Computed values

When IrZn6 (#65) is calculated with DFT (r2SCAN), the average Bader volume per Ir atom is 20.8 Å3 and the average Bader volume per Zn atom is 13.8 Å3.